Computed values

Formula; Functional; Remark; Result
PdCoO₂/GaAs(001); r2SCAN with HSE06 band edges; "this method failed a lab check: a barrier's change between two contacts on one III–V crystal; this method failed a lab check: a barrier's change between two nitrides or other such compounds on Si or Ge"; "Schottky barrier height for electrons 0.398 eV; Schottky barrier height for holes 0.827 eV"
GaAs/In0.0625Al0.0625Ga0.875As on GaAs(001); HSE06 + SOC; -; "band offset CBM(In₀.₀₆₂₅Al₀.₀₆₂₅Ga₀.₈₇₅As) − CBM(GaAs) -0.0453 eV; band offset VBM(GaAs) − VBM(In₀.₀₆₂₅Al₀.₀₆₂₅Ga₀.₈₇₅As) 0.00483 eV; theoretical band gap E_g of GaAs 1.30 eV; theoretical band gap E_g of In₀.₀₆₂₅Al₀.₀₆₂₅Ga₀.₈₇₅As 1.26 eV"